Task: estimate the DFT (r2SCAN) result for Y5CuAu4 intermetallic [No. 123].
Answer: average Bader charge of Y 1.69 e, average Bader charge of Cu -1.47 e and average Bader charge of Au -1.74 e

Task: estimate the DFT (r2SCAN) result for the lanthanum aluminum germanide LaAlGe [No. 194].
Answer: Re(ε) at 633 nm -1.7 and imaginary permittivity ε″ at 633 nm 13

Q: What does DFT (r2SCAN) give for Y6N3SeS2 [No. 12]?
A: The Drude plasma frequency is 3.91 eV, the √⟨v_F²⟩ is 5.67 ×10⁵ m/s, the electrical resistivity times electron MFP is 19.2 ×10⁻¹⁶ Ω m², the lowest plasma frequency ωp is 3.29 eV, the max. plasma freq. is 4.25 eV and the electrical resistivity times electron mean free path (ρ·λ) for transport along the best axis is 16.9 ×10⁻¹⁶ Ω m².

Q: What does DFT (r2SCAN) give for Mg2Pd3Ag intermetallic [No. 65]?
A: The absorptive part of the interband relative permittivity at 0.5 eV is 36, the absorptive part of the interband relative permittivity at 0.75 eV is 21, the absorptive part of the interband relative permittivity at 1 eV is 18, the absorptive part of the interband relative permittivity at 1.25 eV is 18, the absorptive part of the interband relative permittivity at 1.5 eV is 17 and the absorptive part of the interband relative permittivity at 2 eV is 13.

Task: estimate the DFT (r2SCAN) result for Y4MgZn2Ga intermetallic [No. 166].
Answer: perceptual lightness L* 78, CIELAB red-green coordinate a* -2, colour coordinate b* -2 and chroma C* 3

Q: What does DFT (r2SCAN) give for the lithium ruthenium boride LiRu2B2 [No. 127]?
A: The 400–700 nm absorption cross section per volume of a sphere in water in the small-particle limit is 13 μm²/μm³ and the 700–1350 nm absorption cross section per volume of a sphere in water in the small-particle limit is 4.0 μm²/μm³.

Task: estimate the r2SCAN+rVV10 result for C16H19IO3S [No. 2].
Answer: effective electron mass at 24° to the a direction 1.5 m_0 and electron m* at 16° relative to [1−10] 3.1 m_0

Q: What does DFT (r2SCAN) give for the strontium iron cobalt phosphide SrFeCoP2 [No. 119]?
A: The mean Sr Bader volume is 17.9 Å^3, the mean Fe Bader volume is 11.4 Å^3, the mean Co Bader volume is 11.7 Å^3 and the mean P Bader volume is 20.3 Å^3.

Task: estimate the r2SCAN+rVV10 result for NH4AgMoS4 [No. 82].
Answer: mean Ag Bader volume 20.7 Å^3, mean Mo Bader volume 13.8 Å^3, mean N Bader volume 15.8 Å^3, mean H Bader volume 3.1 Å^3 and mean S Bader volume 29.3 Å^3

Task: estimate the r2SCAN+rVV10 result for Sr8P5H [I-4].
Answer: energy above hull (E_hull) 28 meV per atom, E_coh per atom 3.76 eV atom⁻¹ and mass density 3.66 g/cm3

Task: estimate the r2SCAN shifted to the HSE06 gap result for Na6P4O10·4H2O [No. 2].
Answer: refractive index for 589 nm light polarised at an angle of 57° to the b-axis 1.58, real part of the refractive index at 589 nm with the electric field 30° off the a axis 1.59 and refractive index (589 nm, nearly ⊥ ab plane) 1.65

Experimentally, CoSi2 (Fm-3m) has a Young's modulus of 160 GPa and a density of 4.95 g/cm³ (cubic). Experimentally, CoSi2 (Fm-3m) has a bulk modulus of 158 GPa (298 K, 660 A film on Si(100), from fitted C11 and C12, Brillouin scattering).
Q: What does DFT (r2SCAN) give for fluorite-type CoSi2 [Fm-3m]?
A: The shear modulus of elasticity is 79.6 GPa, the Young modulus is 211 GPa, the Poisson's ratio is 0.32, the mass density is 5.09 g/cm3, the bulk modulus B is 198 GPa and the AU is 0.53.

Task: estimate the DFT (r2SCAN) result for CaYPdPt intermetallic [No. 38].
Answer: 4d-projected electron count per Y site in the occupied bands 1.9, DOS-weighted average of E − EF over occupied Y 4d states -2.67 eV, 4d-projected electron count per Pd site in the occupied bands 9.5, DOS-weighted average of E − EF over occupied Pd 4d states -3.08 eV, 5d-projected electron count per Pt site in the occupied bands 9.2 and DOS-weighted average of E − EF over occupied Pt 5d states -3.30 eV

Task: estimate the DFT (r2SCAN) result for Sr3Ag4Ge2 [C2/m].
Answer: 4d-projected electron count per Ag site in the occupied bands 9.9, DOS-weighted average of E − EF over occupied Ag 4d states -4.83 eV, 4s-projected electron count per Ge site in the occupied bands 1.7, DOS-weighted average of E − EF over occupied Ge 4s states -8.06 eV, 4p-projected electron count per Ge site in the occupied bands 3.8 and DOS-weighted average of E − EF over occupied Ge 4p states -1.61 eV

Task: estimate the DFT (r2SCAN) result for Ca3Au2Zn3 intermetallic [No. 63].
Answer: calculated band gap including spin-orbit coupling 0.00 eV

Q: What does r2SCAN shifted to the HSE06 gap+SOC give for Bi2ScGaO6 [P21/c]?
A: The energy at which direct absorption first reaches 1 per micrometre is 3.46 eV, the calculated E_onset − Eg is 0.12 eV, the energy at which direct absorption first reaches 10 per micrometre is 3.67 eV, the α at 589 nm (direct transitions only) is 0.00 per μm and the η_max of an ideal 0.5 μm thick solar cell (direct transitions only) is 1.3 %.

Q: What does DFT (r2SCAN) give for Zr2Ni2Zn intermetallic [No. 71]?
A: The 11 component of the elastic stiffness tensor in Voigt notation is 210 GPa, the 12 component of the elastic stiffness tensor in Voigt notation is 116 GPa, the 13 component of the elastic stiffness tensor in Voigt notation is 121 GPa, the 22 component of the elastic stiffness tensor in Voigt notation is 224 GPa, the 23 component of the elastic stiffness tensor in Voigt notation is 100 GPa and the 33 component of the elastic stiffness tensor in Voigt notation is 213 GPa.

Q: What does r2SCAN+U give for ZnFe3O(PO4)3 [No. 11]?
A: The saturation magnetisation μ_0M_s is 0.25 T.

Task: estimate the DFT (r2SCAN) result for the osmium aluminum silicide Os3AlSi2 [No. 123].
Answer: reflectance dip wavelength 640 nm and dip reflectance 15 %

Q: What does DFT (r2SCAN) give for the strontium lanthanum gold silicide SrLaAuSi3 [No. 69]?
A: The Re(ε) at 633 nm is 10 and the imaginary permittivity ε″ at 633 nm is 17.

Task: estimate the DFT (r2SCAN) result for Pd5PtAl6 [Immm].
Answer: shear modulus of elasticity 58.4 GPa, Young modulus 158 GPa, Poisson's ratio 0.35, mass density 8.64 g/cm3, bulk modulus B 176 GPa and AU 1.7

Task: estimate the DFT (r2SCAN) result for the 155Gd Mössbauer effect in radium gadolinium neptunium oxide Ra2GdNpO6 [No. 225].
Answer: Gd Mössbauer isomer shift with respect to a source in SmPd3 0.44 mm/s, Gd quadrupole coupling constant 0.56 mm/s, Vzz at the Gd nucleus 1.26 ×10²¹ V/m² and electric field gradient asymmetry η at the gadolinium nucleus 0.00

Task: estimate the r2SCAN+rVV10 shifted to the HSE06 gap result for C4H6F4O2 [No. 14].
Answer: zero-frequency electronic refractive index 1.49, high-frequency relative permittivity 2.23, index of refraction at 589 nm 1.50, long-wavelength Δn 0.020, birefringence at a wavelength of 589 nm 0.020 and Abbe value 100

Task: estimate the DFT (r2SCAN) result for Ba2PdGa3 intermetallic [No. 25].
Answer: total magnetic moment per atom 0.0 Bohr magnetons per atom

Q: What does r2SCAN+rVV10 shifted to the HSE06 gap give for the barium tin sulfide BaSnS2 [No. 6]?
A: The zero-frequency electronic refractive index is 2.78, the high-frequency relative permittivity is 7.75, the index of refraction at 589 nm is 3.15, the long-wavelength Δn is 0.399, the birefringence at a wavelength of 589 nm is 0.884 and the energy at which direct absorption first reaches 1 per micrometre is 1.33 eV.

Task: estimate the r2SCAN+rVV10 result for Ba3ZnGa [Cmcm].
Answer: ΔHf -0.3 eV atom⁻¹

Q: What does r2SCAN+rVV10 give for C14H18N12O8Zn [No. 2]?
A: The effective electron mass at 2° to the a direction is 5.8 m_0, the electron effective mass along b is 12 m_0 and the electron effective mass perpendicular to the ab plane is 49 m_0.

Q: What does DFT (r2SCAN) give for Ti2MnNi2Al5 intermetallic [No. 127]?
A: The 3d-projected electron count per Ti site in the occupied bands is 2.9, the DOS-weighted average of E − EF over occupied Ti 3d states is -1.93 eV, the 3d-projected electron count per Mn site in the occupied bands is 5.7, the DOS-weighted average of E − EF over occupied Mn 3d states is -2.82 eV, the 3d-projected electron count per Ni site in the occupied bands is 8.9 and the DOS-weighted average of E − EF over occupied Ni 3d states is -2.76 eV.

Q: What does r2SCAN+rVV10 give for La5Y3P8 [R-3m]?
A: The mean atomic volume is 26 Å³ per atom.

Task: estimate the DFT (r2SCAN) result for HfVRu2 [Fm-3m].
Answer: N(EF) including spin-orbit coupling 0.46 per eV per atom and binding energy per atom relative to free atoms (SOC included) 6.22 eV atom⁻¹

Task: estimate the DFT (r2SCAN) result for the zirconium chromium germanide Zr4Cr2Ge5 [No. 72].
Answer: g(EF) 0.49 per eV per atom

Q: What does DFT (r2SCAN) give for the magnesium gallium sulfide MgGa2S4 [No. 111]?
A: The density of states effective mass for electrons is 0.25 m_0, the Nc at 300 K is 3.2e+18 cm⁻³, the energy separation to the next conduction band is 0.56 eV, the hole eff. mass is 1.4 m_0, the hole DOS mass mdh is 7.8 m_0 and the effective DOS Nv (T = 300 K) is 5.4e+20 cm⁻³.